First-principles data

Formula  Space group  Method  Remark  Result
CuAu2  I4/mmm  r2SCAN meta-GGA  metallic, and in good metals electrons carry most of the heat  electronic heat conductivity λ$_{e}$ at room temperature by the Wiedemann–Franz–Lorenz law 210 W/(m·K); ratio of bulk to shear moduli (K/G) 5.66; longitudinal elastic wave velocity (v$_{l}$) 3.42 km/s; sound velocity v$_{T}$ (shear mode) 1.29 km/s; average sound velocity 1.47 km/s; Debye characteristic temperature 175 K; minimum lattice thermal conductivity 0.54 W/(m·K)
CrPd  Pnma  r2SCAN meta-GGA  -  average partial charge on chromium by Bader partitioning 0.78 e; average partial charge on palladium by Bader partitioning -0.78 e
TiCoAs  Pnma  r2SCAN meta-GGA  -  average partial charge on titanium by Bader partitioning 1.40 e; average partial charge on cobalt by Bader partitioning -0.28 e; average partial charge on arsenic by Bader partitioning -1.13 e
La2RuIrGe4  Amm2  r2SCAN meta-GGA  -  Fermi-level density of states 0.55 per eV per atom
Y2Cu5Al5  Pmmm  r2SCAN meta-GGA  -  ε$_{2}$ at 3 eV excluding the intraband (Drude) term 18; ε$_{2}$ at 5 eV excluding the intraband (Drude) term 8.0
Ag$_{5}$BS$_{4}$  Pmmn  r2SCAN meta-GGA  -  onset of interband transitions 1.01 eV; solar absorptance of an opaque sample 70 %; visible transmittance T$_{vis}$ at a film thickness of 10 nm 54 %; width of the photon-energy range with hyperbolic dispersion 0.00 eV; absorptive part ε$_{2}$ of the interband dielectric function averaged from 800 to 2500 nm 1.6
SrRhZn2  Cmcm  r2SCAN meta-GGA  -  450 nm reflectance 56 %; 550 nm reflectance 60 %; 633 nm reflectance 59 %; 650 nm reflectance 59 %
YPd$_{6}$As$_{4}$  P$\bar{6}$m2  r2SCAN meta-GGA  -  width of the photon-energy range with hyperbolic dispersion 0.00 eV; absorptive part ε$_{2}$ of the interband dielectric function averaged from 800 to 2500 nm 43